Computed values

| Crystal | Space group | Method | Rigidity modulus [GPa] | E-modulus [GPa] |
|---|---|---|---|---|
| Zn7Si9Sb16 | P-4 | r2SCAN meta-GGA | 24 | 62 |
| La7TeBr12 | R-3 | r²SCAN+rVV10 | 11 | 28 |
| actinium telluride AcTe | Fm-3m, no. 225 | DFT-LDA | 21 | 56 |
| calcium tin oxide Ca₉Sn₃O₂ | P4/mmm, no. 123 | r²SCAN+rVV10 | 45 | 104 |
| Ca-Rh-Cu compound CaRhCu | Pnma, no. 62 | r²SCAN+rVV10 | 28 | 77 |
| HgCdAsI | Pmma, no. 51 | r²SCAN+rVV10 | 9 | 25 |
| Sc-Ru compound Sc₂Ru | I4/mmm, no. 139 | r2SCAN meta-GGA | 50 | 125 |
| LaRu₂Si₂N | I4/mmm, no. 139 | r2SCAN meta-GGA | 68 | 182 |
| barium magnesium oxide Ba₃MgO | Pm-3m, no. 221 | r²SCAN+rVV10 | 14 | 36 |
| holmium indium sulfide HoInS₂ | R-3m, no. 166 | r²SCAN+rVV10 | 28 | 71 |
| lithium nickel manganese oxide Li₅Ni₃Mn₂O₁₀ | P-1, no. 2 | r²SCAN+U | 81 | 202 |
| PbHf(BO₃)₂ | R-3, no. 148 | r2SCAN meta-GGA | 50 | 130 |
| Gd-Ir-Cu compound GdIrCu | Pnma, no. 62 | r2SCAN meta-GGA | 31 | 86 |
| erbium copper aluminum germanide Er₃CuAl₃Ge₂ | P-62m, no. 189 | DFT (PBEsol) | 61 | 150 |
| Ba₃(PSe₄)(PO₄) | P-1, no. 2 | r2SCAN meta-GGA | 15 | 39 |
| InGa2AlO6 | Pna21 | r2SCAN meta-GGA | 73.4 | 194 |
| orthorhombic PdSe₂ | Pbca, no. 61 | r²SCAN+rVV10 | 22 | 58 |
| potassium manganese sulfide K₂MnS₂ | Ibam, no. 72 | r²SCAN+rVV10 | 12 | 32 |
| Sc₃ZrBN₃ | Pm-3m, no. 221 | r2SCAN meta-GGA | 137 | 333 |
| half-Heusler GdNiBi | - | DFT (PBEsol) | 52 | 131 |
| gadolinium yttrium oxide Gd₃Y₅O₁₂ | P1, no. 1 | r2SCAN meta-GGA | 63 | 165 |
| calcium ruthenium silicide CaRuSi₂ | P2₁/m, no. 11 | r2SCAN meta-GGA | 58 | 148 |
| Sc-Fe-Au compound Sc₂Fe₃Au | R-3m, no. 166 | r2SCAN meta-GGA | 58 | 150 |
| DyNi4As2 | P42/mnm | r2SCAN meta-GGA | 70 | 183 |
| magnesium nickel boride MgNi₃B₂ | P6₄22, no. 181 | r2SCAN meta-GGA | 97 | 252 |
| hafnium molybdenum carbide Hf₂MoC₃ | P-3m1, no. 164 | r2SCAN meta-GGA | 207 | 499 |
| Ge₃TcS₈F₄₈ | C2/m, no. 12 | r²SCAN+rVV10 | 6 | 15 |
| ThSiTe | I4/mmm | r²SCAN+rVV10 | 47 | 119 |
| yttrium hafnium nitride YHf₂N₃ | P-3m1, no. 164 | DFT (PBEsol) | 170 | 413 |
| copper zinc gallium sulfide CuZn₂GaS₄ | I-4, no. 82 | r2SCAN meta-GGA | 37 | 97 |
| Hf-Fe-Ir compound Hf₂Fe₃Ir | P6₃/mmc, no. 194 | r2SCAN meta-GGA | 88 | 228 |
| maricite NaFePO₄ | - | r²SCAN+rVV10 | 48 | 125 |